Simulation summary

crystal; functional; remark; result
I4/mcm Ni2B(101)/Pm-3m ScRh3(100) interface; r2SCAN+rVV10; -; "ideal work of separation (W_sep) 4.40 J m⁻²; shortest distance across the interface 2.12 Å; contact potential difference 0.56 eV"
Cmcm Al2TiO5(010)/P-3m1 SnS2(0001) interface; r2SCAN+rVV10; -; "ideal work of separation (W_sep) 0.31 J m⁻²; shortest distance across the interface 2.95 Å; interfacial dipole energy 0.12 eV"
Pm-3m FeNi3(111)/P63/mmc Ti2AlN(0001) interface; r2SCAN+rVV10; -; "ideal work of separation (W_sep) 5.11 J m⁻²; shortest distance across the interface 2.36 Å; contact potential difference 0.12 eV"
Hf(0001)/spinel-structured ZnGa2O4(001) stack; r2SCAN+rVV10; "the interface didn't stay intact; this method failed its lab check"; "separation work 3.00 J m⁻²; work of adhesion W_ad (at most 2γ_metal) 3.00 J m⁻²; equilibrium contact angle 67 °"
Nb(110)/Sr-terminated orthorhombic perovskite-structured SrZrO3(101) stack; r2SCAN+rVV10; this method failed a lab check: a work of adhesion's change between two substrates; "separation work 1.27 J m⁻²; work of adhesion W_ad (at most 2γ_metal) 1.27 J m⁻²; equilibrium contact angle 119 °"
Pmc21 InGaN2(110) [wurtzite (10-10)]/Cmcm BaPdS2(010) interface; r2SCAN+rVV10; -; "ideal work of separation (W_sep) 1.55 J m⁻²; shortest distance across the interface 2.61 Å; interfacial dipole energy 1.83 eV"
R-3 La4Ti3O12(0001)/C2/c Ta2O5(100) interface; r2SCAN+rVV10; -; "ideal work of separation (W_sep) 1.17 J m⁻²; shortest distance across the interface 2.04 Å; interfacial dipole energy -2.35 eV"
Cmcm AgCuS(010)/Pm-3m SrTiO3(100) interface; r2SCAN+rVV10; -; "ideal work of separation (W_sep) 0.45 J m⁻²; shortest distance across the interface 2.62 Å; interfacial dipole energy -0.72 eV"
Pnnm RuSb2(010)/P63mc AlN(10-10) interface; r2SCAN+rVV10; -; "ideal work of separation (W_sep) 1.23 J m⁻²; shortest distance across the interface 2.18 Å; interfacial dipole energy 0.76 eV"
P-6m2 TaN(10-10) on P63mc InN(11-20); r2SCAN+rVV10; this method failed a lab check: work of separation; ideal work of separation (W_sep) 1.08 J m⁻²
Pm-3m YPt3(111) on Pmc21 ScAlN2(100) [wurtzite (11-20)]; r2SCAN+rVV10; this method failed a lab check: work of separation; ideal work of separation (W_sep) 2.33 J m⁻²
P-4m2 AlInP2(100) [zincblende (110)]/P-4m2 Si3Ge(112) [diamond structure (110)] interface, coincidence cell 2; r2SCAN+rVV10; -; "ideal work of adhesion 2.64 J m⁻²; minimum film–substrate interatomic distance 2.27 Å; dipole at the interface -0.27 eV"
I4/mmm HfH2(101) on P-3m1 SiTe2(10-10); r2SCAN+rVV10; -; "ideal work of separation (W_sep) 1.19 J m⁻²; shortest distance across the interface 2.56 Å"
Im-3m Mo(110)/Ia-3 Gd2O3(110) interface; r2SCAN+rVV10; this method failed a lab check: work of separation; ideal work of separation (W_sep) 1.50 J m⁻²
Fm-3m InTe(100)/F-43m ZnSe(110) interface; r2SCAN+rVV10; this method failed a lab check: work of separation; ideal work of separation (W_sep) 0.27 J m⁻²
P63/mmc WB2(0001)/Pm-3m Sc3InN(111) interface; r2SCAN+rVV10; -; "ideal work of separation (W_sep) 5.10 J m⁻²; shortest distance across the interface 2.47 Å; contact potential difference 2.30 eV"
Ibam SiS2(110)/Pnma GeS(100) interface; r2SCAN+rVV10; -; "ideal work of separation (W_sep) 0.19 J m⁻²; shortest distance across the interface 3.29 Å; interfacial dipole energy -0.10 eV"
R-3m MgB9N(10-11)/I4/mmm BaO2(110) interface; r2SCAN+rVV10; -; "ideal work of separation (W_sep) 1.54 J m⁻²; shortest distance across the interface 1.46 Å; interfacial dipole energy 2.80 eV"
Fm-3m Rb2PtCl6(110)/F-43m BN(110) interface; r2SCAN+rVV10; -; "ideal work of separation (W_sep) 0.26 J m⁻²; shortest distance across the interface 2.19 Å; interfacial dipole energy -0.53 eV"
Ir(001)/GeO2(101) (rutile type) stack; r2SCAN+rVV10; this method failed a lab check: a work of adhesion's change between two substrates; "separation work 2.00 J m⁻²; work of adhesion W_ad (at most 2γ_metal) 2.00 J m⁻²; equilibrium contact angle 116 °"
P-421m BaS3(100)/I41/amd ZrSiO4(100) interface; r2SCAN+rVV10; -; "ideal work of separation (W_sep) 0.49 J m⁻²; shortest distance across the interface 2.40 Å; interfacial dipole energy -0.18 eV"
I4/mmm In(101)/Fm-3m CeO2(111) interface; r2SCAN+rVV10; this method failed a lab check: work of separation; ideal work of separation (W_sep) 0.88 J m⁻²
P-6m2 WN(0001)/P63mc CdSe(10-10) interface; r2SCAN+rVV10; this method failed a lab check: work of separation; ideal work of separation (W_sep) 1.97 J m⁻²
TiN(001)/TiSi2(111) (C54 type) stack; r2SCAN+rVV10; -; "separation work 1.32 J m⁻²; work of adhesion W_ad (at most 2γ_metal) 1.32 J m⁻²; equilibrium contact angle 105 °; equilibrium interfacial distance d_0 1.99 Å"